DFT results

[vdW-DF-cx] ordered PbTe0.8Se0.2 in No. 166: E_form = -0.40 eV/atom